1. gaseous TaCl5(CO)⁺, doublet, cation of: carbonylpentachlorotantalum: ωB97X-D3(BJ) largest angle subtended at Ta by two Cl atoms 151 degrees
2. O atom transfer from adsorbed RuO4 to the Al-terminated RuAl(100) surface, leaving RuO3*: harmonic transition-state theory on rev-vdW-DF2 (remark: this method missed its lab check on barriers; the barrier may be too low, as DFT didn't follow the whole path) common logarithm of the rate constant of the back reaction in s⁻¹ per site, at 300 °C and unit coverages 4.4, log10 of the reactive uptake coefficient per gas-surface collision at T = 300 °C 0.0
3. Ge4Y5 (Cmce, #64), r2SCAN structure, axes b < c < a: r2SCAN+SOC + Boltzmann transport with a constant mean free path (remark: not checked against measurements) relative resistivity change in a transverse magnetic field (orbital effect, averaged over three axes, B times mean free path of 100 T nm) 1.4 %, relative resistivity change in a transverse magnetic field (orbital effect, averaged over three axes, B times mean free path of 1000 T nm) 44 %, orbital contribution to the longitudinal magnetoresistance at Bλ = 100 T nm, averaged over x, y and z 0.88 %, orbital contribution to the longitudinal magnetoresistance at Bλ = 1000 T nm, averaged over x, y and z 20 %
4. F-terminated Si(100)-(2×1) (one F per dimer atom), N atom (bonded to 2 H and N, and to Si of the surface) of intact adsorbed N2H4, coverage 0.85 per nm²: HSE06 ΔSCF on r2SCAN+rVV10 geometries (remark: not checked against measurements) N 1s binding energy minus that of N bonded to 2 H and N in gaseous N2H4 1.31 eV
5. α-cristobalite SiO2(101) slab with single (Q3) silanols at a coverage of 4.9 nm⁻², O atom (in C4H10AlO4; bonded to O and Al) of the adsorbed product of the step O-AlMe(OiPr)* + O3 → O-Al(OiPr)(OOOMe)* (earlier: AlMe2(OiPr) monomer binds at O-H and loses Me as CH4), coverage 0.61 per nm²: r2SCAN+rVV10 (remark: the product may have lower forms) O–O bond length 1.41 angstrom, O–Al bond length 1.79 angstrom, Δz above the uppermost heavy atom of the adsorbate-free surface 2.3 angstrom
6. splitting of adsorbed SiClCH3 into adsorbed SiCH3 and one chlorine adatom on the silicon-terminated (10-11) plane of hexagonal MoSi2: optB88-vdW//rev-vdW-DF2 (remark: not checked against measurements) reaction energy at infinite separation of the adsorbed species -0.37 eV
7. EtSH adsorbed on amorphous Al2O3 with 7.2 F per nm², coverage 0.90 per nm², intact: r2SCAN+rVV10 (remark: one small patch, and a learned potential made the glass; the surface is metastable, as it has a lower form; a bond of the surface opens) E_def(surface) 0.52 eV, molecular deformation energy on adsorption 0.04 eV, interaction energy of adsorbate and substrate frozen in their adsorbed geometries -1.84 eV, nonlocal dispersion component of E_ads -0.23 eV
8. β-N4Si3, complex formed by B incorporated on the Si sublattice and a N-site vacancy, charge -1, spin 1/2, on the N site with 3 Si at a mean 1.73 Å, about Cs symmetry, nucleus: N with 3 Si at 1.71 to 1.80 Å, 1.8 Å from the atom with the most spin, mean of 2 alike: PBEsol on HSE06 geometries (remark: this charge is never the stable one) ¹⁴N isotropic hyperfine coupling constant 22.2 MHz, ¹⁴N anisotropic hyperfine constant b (A∥ = a + 2b) 1.22 MHz, ¹⁴N NQCC -2.10 MHz, site spin magnetisation (Voronoi-cell integration) 0.033 electrons
9. threefold-coordinated Ga atom with one dangling bond and three N neighbours, near the interface between SiO2 and the polar faces of GaN, 0.7 Å into the GaN from interface 1, the Ga face, (0001), of GaN against SiO2, total charge 0, reaction: Ga-H → bare Ga + H on a nearby anion: RPBE (remark: one path at one site in one model; the end is hardly a minimum; not checked against measurements) reverse barrier 0.03 eV, total-energy change from initial to final state 1.42 eV
10. second transition state in the aqueous cleavage of the Si-Si bond of Si(SiH3)2F-SiH3 (a cluster model of silicon) by HF2⁻, 3 further explicit waters, etchant at 1 mol/L, associative path; at this point: Si-F forms, Si-Si breaks and 2 H transfers: B3LYP-D4/C-PCM length of the Si–Si bond to the leaving group 3.591 angstrom, magnitude of the imaginary vibrational frequency 76 1/cm, Si···F distance for the bond being formed 2.823 angstrom, angle θ between the incipient bond and the bond to the leaving group (LG) 90 degrees
11. O diffusion into the Al-terminated Al3Ti(110) surface, the most weakly bound atom of an adsorbed layer of 10.0 O atoms/nm² (7 per cell), with the others left on the surface, from its most stable site on the surface to that up to 2.15 Å deep: r2SCAN+rVV10 on rescaled rev-vdW-DF2 geometries (remark: not checked against measurements; the layer reconstructs the surface, and other reconstructions may be lower; metastable, as a structure with one of the layer's atoms under the surface lies lower) overall energy barrier without zero-point correction 0.77 eV
12. the reaction HCOOH* → HCO* + OH* on Mo(110) precovered with 1.7 PhEt per nm², 1.75 nm² cell, PhEt: ethylbenzene: r2SCAN+rVV10//rev-vdW-DF2 (remark: the same calculation in rev-vdW-DF2 missed its lab check on clean surfaces' barriers; the search may have missed a lower arrangement of the layer; any barrier to entering the layer is left out) transition-state energy referenced to the vapor-phase reactant -1.54 eV
13. substrate-free ZrO2 film 5 cation layers thick, cut parallel to the (100) plane of the cubic Fm-3m crystal, bare, held to its symmetry: HSE06 on r2SCAN+rVV10 geometries (remark: this method missed its lab check; keeps its phase only while its symmetry is held; the k-mesh can miss a band edge) ionisation energy I from bulk E_v (mean of top and bottom faces) 8.66 eV
14. Y-doped wurtzite AlN with Y on 16.7% of cation sites, (0001) film at -3% biaxial strain, one quasi-random Al40Y8N48 cell: PBEsol (remark: not checked against measurements) lattice parameter a 3.133 angstrom, cell length c 5.201 angstrom
15. elementary step *Ti(NH2)F → *Ti(HF)(NH) on the N/Ti-terminated (100) surface of TiN: rev-vdW-DF2 (remark: this method missed its lab check; probably too high; only an estimate, as no saddle converged; a reactant or product has no intact minimum) activation energy (E_a) relative to the adsorbed reactant state 2.94 eV
16. model structure 2 for Si3N4 capped with SiO2, O atom (bonded to 3 Si at 1.80 to 1.86 Å; 1.8 Å from the defect's centre; 2.1 Å into the amorphous Si3N4 from the interface) at a Si dangling bond (backed by three N) (charge +1; 2.0 Å into the amorphous Si3N4 from the interface) in a stack: HSE06 ΔSCF (remark: atoms' shifts narrowly missed their lab check; one small model of the interface) ΔBE (O 1s, same atom, with defect minus without) 2.18 eV
17. isolated Y⁰–Bi⁰ atom pair, lowest electronic state found: scalar-relativistic r2SCAN energy of the highest occupied orbital at an internuclear distance of 0.8 Å -3.88 eV, energy of the highest occupied orbital at an internuclear distance of 0.9 Å -3.70 eV, energy of the highest occupied orbital at an internuclear distance of 1 Å -3.64 eV, energy of the highest occupied orbital at an internuclear distance of 1.1 Å -3.51 eV, energy of the highest occupied orbital at an internuclear distance of 1.2 Å -3.26 eV, energy of the highest occupied orbital at an internuclear distance of 1.3 Å -2.92 eV
18. Si32P4O74 supercell representing PSG with Si/P = 8, reaction Si-O + H2O → Si-OH + H-O of one molecule with one Si-O bond, at one 1.62 Å bond picked for a low transition state, with the attacked Si bonded to 4 O, and the leaving O to 2 Si at an angle of 132° to the bond: r2SCAN+rVV10 (remark: barely checked against measurements; the glass is a bond-switching model; probably about 0.2 eV too low, to judge by coupled cluster on molecules) transition state energy E_TS (referenced to the free gas and pristine glass) 0.20 eV, E_a (from the molecule's lowest state next to the bond) 0.83 eV
19. hydroxylated wurtzite ZnO(0001), with 5.6 bridging OH per nm², C atom (in CH4InO; bonded to 3 H and In) of the adsorbed product of the step O-InMe2* + H2O → O-InMe(OH)* + CH4 (earlier: InMe3 binds at O-H and loses Me as CH4), coverage 0.92 per nm²: r2SCAN on r2SCAN+rVV10 geometries (remark: the slab has an unscreened polarization field; the product may have lower forms) ground-state q_Bader(C) -0.37 e, Bader charge of C with the core hole (hole charge included) -1.20 e, increase in the adsorbate's Bader electron population with the core hole (an overestimate of the charge transfer) 0.28
20. isolated Ca⁰–Rh⁰ atom pair, lowest electronic state found, relative to the separate atoms: scalar-relativistic Hartree-Fock (remark: not checked against measurements) interaction energy ΔE_int at 0.6 Å 911.2 eV, interaction energy ΔE_int at 0.7 Å 535.5 eV, interaction energy ΔE_int at 0.8 Å 310.8 eV, interaction energy ΔE_int at 0.9 Å 185.6 eV, interaction energy ΔE_int at 1 Å 114.4 eV, interaction energy ΔE_int at 1.1 Å 72.16 eV
21. a-InGaZnO (In:Ga:Zn = 2:3:1), O atom (neighbours Ga at 1.88 Å (which has 5 O), Zn at 1.90 Å (4 O), In at 2.27 Å (5 O), Zn at 2.28 Å (5 O)), defect-free, quenched sample 1: HSE06 ΔSCF on r2SCAN geometries (remark: not checked against measurements; a learned potential made the glass) O 1s BE shift vs. mean O BE of the defect-free film -0.10 eV
22. Au2Si2Y (I4/mmm, #139), r2SCAN structure: r2SCAN + Boltzmann transport with a constant relaxation time (remark: this method missed its lab check on Hall coefficients for a constant mean free path) normal Hall coefficient at 295 K (low field along a, negative for n-type conduction) 1.90 ×10⁻¹⁰ m³/C, R_H (ordinary, B → 0, B ∥ c, T = 295 K, negative if electron-like) 0.779 ×10⁻¹⁰ m³/C, direction-averaged ordinary low-field Hall coefficient R_H at 295 K (negative for electrons) 1.52 ×10⁻¹⁰ m³/C
23. aqueous conversion of [VO2(C2H3O2)(OH)]⁻ (tetrahedral, singlet, ligand bound by 1 carboxyl O) to [VO2(C2H3O2)(OH)]⁻ (trigonal bipyramidal, singlet, ligand bound by 2 carboxyl O), ligand, in any protonation state: acetate: PBE0-D3(BJ)/SMD//B3LYP-D4 with no outer waters (remark: not checked against measurements) standard Gibbs energy change at 25 °C 8.5 kJ mol⁻¹
24. CH3CH2CH3(ads) → CH3CH2CH2(ads) + H(ads) on ε-TaN(10-11) (N termination): RPBE//rev-vdW-DF2 activation energy (E_a) relative to the adsorbed reactant state 0.48 eV, transition-state energy referenced to the vapor-phase reactant 0.47 eV
25. aminated monoclinic HfO2(001) with bridging NH2 at 3.8 per nm² and bridging OH at 3.8 per nm², etch step *Hf + *OH + HBr(g) → *Hf-Br + H2O(g) (HBr turning OH into H2O), 1.06 nm² cell: rev-vdW-DF2//r2SCAN+rVV10 (remark: not checked against measurements; the surface is metastable, as it has a lower form) adsorption energy of the unreacted molecule (negative = exothermic) -0.28 eV
26. Yb-substituted GaN in the zinc blende structure, with an Yb cation site fraction of 8.33%, stress-free, one quasi-random Ga44Yb4N48 cell: r2SCAN+rVV10 (remark: not checked against measurements) relative energy with respect to the wurtzite phase 24.7 meV per formula unit
27. indium zinc oxide (amorphous, 1 In per 1 Zn), Zn atom (bonded to 4 O; 3.79 Å from the defect) at an O vacancy holding two H (charge 0; as two H on metals; the missing O was bonded to 4 In; nearest metals In at 2.1 Å, In at 2.2 Å, In at 2.2 Å, In at 2.3 Å and Zn at 3.5 Å): LAK on r2SCAN geometries (remark: such values missed their lab check; a learned potential made the glass) C_Q(⁶⁷Zn) 17.2 MHz
28. the reaction SiF3CH3* → SiF2CH3* + F* on Si-terminated TaSi2(10-12): harmonic transition-state theory on rev-vdW-DF2 (remark: this method missed its lab check on barriers) log₁₀ of the forward rate constant k_f (s⁻¹) at 200 °C 2.9, log₁₀ of the forward rate constant k_f (s⁻¹) at 300 °C 4.4, log₁₀ of the forward rate constant k_f (s⁻¹) at 400 °C 5.5, common logarithm of the rate constant of the back reaction in s⁻¹ per site, at 300 °C and unit coverages 5.2, log10 of the reactive uptake coefficient per gas-surface collision at T = 300 °C -8.5
29. the gas-phase dissociative ionization e⁻ + ZnF → Zn + F⁺ + 2 e⁻: PBE0-D3(BJ)//ωB97X-D3(BJ) (remark: not checked against measurements) thermodynamic threshold energy at 0 K 20.33 eV
30. aqueous [Ni(C4H4O4)(H2O)5], octahedral, triplet, ligand bound by 1 carboxyl O; ligand, in any protonation state: succinate: B3LYP-D4/C-PCM with 12 explicit outer waters mean length of the Ni–O bonds to the ligand's carboxyl donors 2.071 angstrom, mean Ni–O(water) bond distance 2.101 angstrom, number of H-bonds donated by the solute to the outer waters 6, count of accepted hydrogen bonds from outer-sphere water 7
31. Be and Sn co-doped wurtzite GaN (25% and 25% of cation sites, respectively), stress-free, one quasi-random Ga24Be12Sn12N48 cell, single domain: r2SCAN+rVV10 clamped-ion piezoelectric coefficient e33 -0.72 C/m², e33, ionic part 1.83 C/m², C33 (clamped-ion) 442 GPa
32. MnBr⁺ + O + 2e⁻ channel in electron ionization of gaseous MnOBr: CCSD(T)//ωB97X-D3(BJ) (remark: not checked against measurements) thermodynamic threshold energy at 0 K 11.74 eV